Calculated properties

Q: What does PBE0 give for delafossite CuAlO2 (space group R-3m)?
A: The calculated VBM–CBM gap is 4.26 eV.